Q: What does r2SCAN+rVV10 with HSE06 band edges give for GeO2 (10-11) (P3121) grown on GeSe (100) (Pnma)?
A: The valence-band offset (film minus the substrate) is -3.39 eV and the conduction-band offset (film minus the substrate) is 0.71 eV.

Task: estimate the r2SCAN+rVV10 with HSE06 band edges result for AlAs (110) (F-43m) grown on GaN (110) (F-43m).
Answer: valence-band offset (film minus the substrate) 1.22 eV and conduction-band offset (film minus the substrate) 0.20 eV

Task: estimate the r2SCAN+rVV10 with HSE06 band edges result for ZnAl2Se4 (001) (I-4) grown on AgLaOS (001) (P4/nmm).
Answer: valence-band offset (film minus the substrate) -0.50 eV and conduction-band offset (film minus the substrate) 0.33 eV

Task: estimate the hybrid DFT (HSE06) result for AlSb (110) (F-43m) grown on CdSe (110) (F-43m), fit 2 (remark: this method missed its lab check).
Answer: valence-band offset (film minus the substrate) 1.23 eV and conduction-band offset (film minus the substrate) 1.39 eV